First-principles data

Calculations on elpasolite-type K₂NaGaF₆ with r2SCAN+rVV10 yield a net magnetic moment of 0.00 μB/atom.
With r2SCAN meta-GGA, we obtain for Cd₂MnS₃ (#8) a net magnetic moment of 0.00 μB/atom.
With r2SCAN meta-GGA, we obtain for titanium(III) oxyfluoride (#123) (remark: the magnetic order is undecided) a largest atomic moment of 0.22 μB, a magnetisation of 0.00 T, a size of the spin polarisation at Fermi level of 0.0 % and a lead of parallel spins over the best other order of -3 meV per magnetic atom.
Calculations on Be2ScF7 (C2/m) with r2SCAN meta-GGA yield a density of 1.95 g/cm³ and a cohesive energy of 5.54 eV/atom.
Calculations on ScRh₂Al (#194) with r2SCAN meta-GGA yield a formation energy of -0.87 eV/atom.
Calculations on Bi₆Mg₃Te₂Br₈ (#2) with r2SCAN+rVV10 yield a formation energy of -0.93 eV/atom.
With r2SCAN meta-GGA, we obtain for CaCoGe₃ (#107) a density of 5.91 g/cm³, an energy above competing phases of 31 meV/atom, a cohesive energy of 4.04 eV/atom and a states at Fermi level of 0.36 per eV per atom.
Calculations on CsCoVF₆ (#74) with a test of r2SCAN+U's magnetic order (no splitting calculated) yield a mean altermagnetic splitting in HSE06 of 0.000 eV.
Calculations on Na2MnTiS4 (P2/m) with r2SCAN meta-GGA (remark: the magnetic order is undecided) yield a largest atomic moment of 4.18 μB, a magnetisation of 0.39 T, a size of the spin polarisation at Fermi level of 100 % and a lead of parallel spins over the best other order of 3 meV per magnetic atom.
With r2SCAN+rVV10, we obtain for TlSnF₃ (#63) a bulk modulus of 23 GPa.
Calculations on guyanaite (chromium oxyhydroxide) (#31) with a test of r2SCAN+U's magnetic order (no splitting calculated) yield a mean altermagnetic splitting in HSE06 of 0.000 eV.
With DFT (PBE), we obtain for Re₃O₈ (#65) a density of 7.94 g/cm³, an energy above competing phases of 79 meV/atom, a cohesive energy of 5.95 eV/atom and a states at Fermi level of 0.37 per eV per atom.
Calculations on CaZrIr4 (F-43m) with DFT (PBE) yield a density of 14.26 g/cm³, an energy above competing phases of 59 meV/atom, a cohesive energy of 6.81 eV/atom and a states at Fermi level of 0.49 per eV per atom.
With r2SCAN+rVV10, we obtain for Ac4Te5Se (P21/m) a volume of 36.7 Å³/atom.
With DFT (PBE), we obtain for Ti₂B₂C (#166) a formation energy of -0.97 eV/atom.
Calculations on silver aluminate (#194) with TASK yield a computed excess of the least direct gap over the band gap in TASK of 1.11 eV.